Computed values

a free-standing (100) film of 6 cation layers cut from β (C2/m) Ga2O3, indexed on a 12.2 × 3.0 × 5.8 Å cell, 2×1 cell, with 2 NH3 taken up on each face per 35 Å² cell / r2SCAN+rVV10 (remark: not checked against measurements) / ⟨q_Bader⟩ of surface NH₃ not bound to cations: 0.00 e / mean cation–NH₃ bond distance for 1-fold coordinated NH₃ at the surface: 2.11 angstrom / average Bader charge per surface NH₃ with 1 cation neighbor: 0.11 e / average surface M–O_3c bond length: 1.96 angstrom / mean net Bader charge of surface O coordinated to 3 metal atoms: -1.30 e